Calculations on Ti4CuAg [P4/mmm] with MACE-MPA-0 (machine-learned potential) yield a heat of formation of -0.09 eV/atom.
With HSE06+D3(BJ), we obtain for Cu2HOCl [P4mm] a heat of formation of -0.53 eV/atom.
With SCAN, we obtain for BaSrBiVO6 [R3] a heat of formation of -2.55 eV/atom.
Calculations on NaCuInGaTe4 [I-4] with DFT (PBEsol) yield a heat of formation of -0.34 eV/atom.
Calculations on CaFeF6 [R-3] with r2SCAN meta-GGA yield a heat of formation of -2.94 eV/atom.
With MACE-MPA-0 (machine-learned potential), we obtain for K2HOCl [P21/m] a heat of formation of -1.70 eV/atom.
With SCAN+rVV10, we obtain for GeO2 [Fm-3m] a heat of formation of -1.19 eV/atom. In experiments on GeO2 (phase not stated), the formation enthalpy is -580 kJ/mol (298 K).
Calculations on Li2GaF5 [P4/mmm] with DFT (PBEsol) yield a heat of formation of -2.51 eV/atom.
With r2SCAN meta-GGA, we obtain for rubidium niobate [R3m] a heat of formation of -2.70 eV/atom.
Calculations on the hafnium zirconium hydride Hf3ZrH8 [I4/mmm] with r2SCAN meta-GGA yield a heat of formation of -0.57 eV/atom.
Calculations on InGaNSb [R3m] with DFT-LDA (remark: doubtful: it includes the strain energy of another functional's geometry) yield a heat of formation of -0.01 eV/atom.
With DFT (PBEsol), we obtain for In2Al3P4Sb [R3m] a heat of formation of -0.29 eV/atom.
With DFT (PBEsol), we obtain for the lithium tantalum osmium silicide LiTaOsSi [F-43m] a heat of formation of -0.48 eV/atom.
Calculations on the tantalum nickel arsenide TaNiAs [P-62m] with MS2 (remark: doubtful: it includes the strain energy of another functional's geometry) yield a heat of formation of -0.40 eV/atom.
With MACE-MPA-0+D3(BJ) (machine-learned potential), we obtain for the beryllium copper gallium selenide Be2CuGaSe4 [I-42m] a heat of formation of -0.60 eV/atom.
Calculations on Cu2Ga2SeS3 [C2] with PET-OMAD-S (machine-learned potential) yield a heat of formation of -0.57 eV/atom.